r²SCAN predicts that interstitial Ru diffusion in diamond-cubic germanium (Fd-3m, #227) (path: the lowest for long-range travel, charge 0) (remark: this method missed its lab check) has a lowest principal value of the saddle's elastic dipole less the ground state's orientation average (positive if it expands the crystal) of 1.9 eV, a middle principal value of the saddle's elastic dipole less the ground state's orientation average (positive if it expands the crystal) of 2.9 eV and a highest principal value of the saddle's elastic dipole less the ground state's orientation average (positive if it expands the crystal) of 5.7 eV. ωB97M-V//ωB97X-D3(BJ) predicts that gaseous MoCp2Me2 (name: bis(cyclopentadienyl)dimethylmolybdenum) has a ground-state spin multiplicity of 1.